With r2SCAN+rVV10, we obtain for ReCs2OCl5 (space group I4mm) an n-type DOS effective mass of 7.0 m_e, an effective density of states in the conduction band at 300 K of 4.6e+20 cm⁻³, a gap to the next-higher conduction band of 0.00 eV, an effective mass (holes) of 3.0 m_e, a m*_DOS,h of 6.4 m_e and a valence-band effective DOS at 300 K of 4.1e+20 cm⁻³.
With r2SCAN+U, we obtain for WP4O12 (space group C2/c) an n-type DOS effective mass of 13 m_e, an effective density of states in the conduction band at 300 K of 1.1e+21 cm⁻³, a ΔE to next CB (same spin) of 0.98 eV, an effective mass (holes) of 27 m_e, a m*_DOS,h of 22 m_e and a valence-band effective DOS at 300 K of 2.6e+21 cm⁻³.
With r2SCAN+rVV10, we obtain for MnLiCsSe2 (space group I-4m2) an n-type DOS effective mass of 2.9 m_e, an effective density of states in the conduction band at 300 K of 1.2e+20 cm⁻³, a ΔE to next CB (same spin) of 0.00 eV, an effective mass (holes) of 1.1 m_e, a m*_DOS,h of 1.1 m_e and a valence-band effective DOS at 300 K of 2.8e+19 cm⁻³.
Calculations on PuP2IO8 (space group C2/m) with r²SCAN yield an n-type DOS effective mass of 22 m_e, an effective density of states in the conduction band at 300 K of 2.5e+21 cm⁻³, a ΔE to next CB (same spin) of 1.10 eV, an effective mass (holes) of 9.1 m_e, a m*_DOS,h of 7.4 m_e and a valence-band effective DOS at 300 K of 5e+20 cm⁻³.
With r²SCAN, we obtain for OsAgBa2O6 (space group I4/m) an n-type DOS effective mass of 5.0 m_e, an effective density of states in the conduction band at 300 K of 2.8e+20 cm⁻³, a ΔE to next CB (same spin) of 0.02 eV, an effective mass (holes) of 11 m_e, a m*_DOS,h of 11 m_e and a valence-band effective DOS at 300 K of 9e+20 cm⁻³.
With r2SCAN+rVV10, we obtain for C16H8Br2F4N2 (space group P-1) an n-type DOS effective mass of 8.0 m_e, an effective density of states in the conduction band at 300 K of 5.7e+20 cm⁻³, a gap to the next-higher conduction band of 0.40 eV, an effective mass (holes) of 3.8 m_e, a m*_DOS,h of 5.3 m_e and a valence-band effective DOS at 300 K of 3.1e+20 cm⁻³.
Calculations on Mn3CaRb4F12 (space group Im-3m) with r2SCAN+U yield an n-type DOS effective mass of 0.50 m_e, an effective density of states in the conduction band at 300 K of 8.8e+18 cm⁻³, a ΔE to next CB (same spin) of 1.22 eV, an effective mass (holes) of 6.9 m_e, a m*_DOS,h of 12 m_e and a valence-band effective DOS at 300 K of 1.1e+21 cm⁻³.
Calculations on C6H4F2 (space group P2_1/c) with r2SCAN+rVV10 yield an n-type DOS effective mass of 5.7 m_e, an effective density of states in the conduction band at 300 K of 3.4e+20 cm⁻³, a gap to the next-higher conduction band of 0.00 eV, an effective mass (holes) of 2.7 m_e, a m*_DOS,h of 5.3 m_e and a valence-band effective DOS at 300 K of 3.1e+20 cm⁻³.
With r2SCAN+rVV10, we obtain for ZnK2Cs2Sb2 (space group R-3m) an n-type DOS effective mass of 0.28 m_e, an effective density of states in the conduction band at 300 K of 3.7e+18 cm⁻³, a gap to the next-higher conduction band of 1.18 eV, an effective mass (holes) of 1.7 m_e, a m*_DOS,h of 4.1 m_e and a valence-band effective DOS at 300 K of 2.1e+20 cm⁻³.
With r2SCAN+rVV10, we obtain for CdGdRbSe3 (space group Cmcm) an n-type DOS effective mass of 23 m_e, an effective density of states in the conduction band at 300 K of 2.8e+21 cm⁻³, a ΔE to next CB (same spin) of 0.00 eV, an effective mass (holes) of 1.1 m_e, a m*_DOS,h of 1.5 m_e and a valence-band effective DOS at 300 K of 4.7e+19 cm⁻³.
With r2SCAN+rVV10, we obtain for C19H18N2O (space group Cc) an n-type DOS effective mass of 10 m_e, an effective density of states in the conduction band at 300 K of 8.4e+20 cm⁻³, a gap to the next-higher conduction band of 0.00 eV, an effective mass (holes) of 11 m_e, a m*_DOS,h of 6.7 m_e and a valence-band effective DOS at 300 K of 4.3e+20 cm⁻³.
Calculations on MnAsO4 (space group Cc) with r2SCAN+U yield an n-type DOS effective mass of 4.8 m_e, an effective density of states in the conduction band at 300 K of 2.6e+20 cm⁻³, a ΔE to next CB (same spin) of 0.00 eV, an energy of the opposite-spin conduction band minimum above the CBM of 0.26 eV, an effective mass (holes) of 2.5 m_e and a m*_DOS,h of 2.7 m_e.